{"formula": "monoclinic AlNaO₄Si", "sg": "C2", "xc": "r2SCANh", "remark": "doubtful: it includes the strain energy of another functional's geometry", "configurational energy relative to the ordered I4̄ structure containing 100% unlike pairs [meV atom⁻¹]": 41.11}